Computed values

When the ZrB2(0001)/w-Ga0.67Sc0.33N(0001)/ZrB2(0001) junction in short circuit with B termination of both electrodes (8 cation planes thick, ordered alloy with zigzag chains of the rarer cation, AlB2-type ZrB2 strained to fit the film, abrupt single-domain model, at the interface that the polarization points away from) is calculated with r2SCAN+rVV10 (remark: not checked against measurements), the density of atomic contacts across the interface between film-side Sc and electrode-side Zr is 3.5 per nm², the length of the shortest contact between scandium in the film and zirconium in the electrode is 3.61 angstrom and the mean interfacial bond length between film Sc and electrode Zr is 3.61 angstrom.